First-principles data

- cubic diamond (C), complex formed by a substitutional silicon dopant and a substitutional magnesium dopant, charge -1, spin 1/2, about Cs symmetry, nucleus: C with 4 C at 1.52 to 1.55 Å, 4.33 Å from the atom with the most spin: HSE principal ¹³C hyperfine coupling constant of smallest magnitude 17.0 MHz, A(¹³C) principal value (second largest in magnitude) 17.2 MHz, principal ¹³C hyperfine coupling constant of largest magnitude 20.6 MHz, core-polarization contribution to the ¹³C isotropic hyperfine coupling constant -0.48 MHz
- 4H-SiC, substitutional calcium impurity at the silicon site, 4H polytype, charge -1, spin 1/2, on the quasi-cubic site of Si, about Cs symmetry, nucleus: C with 4 Si at 1.87 to 1.89 Å, 2.91 Å from the atom with the most spin, mean of 2 alike: HSE principal ¹³C hyperfine coupling constant of smallest magnitude 1.68 MHz, A(¹³C) principal value (second largest in magnitude) 1.94 MHz, principal ¹³C hyperfine coupling constant of largest magnitude 6.91 MHz, core-polarization contribution to the ¹³C isotropic hyperfine coupling constant -1.31 MHz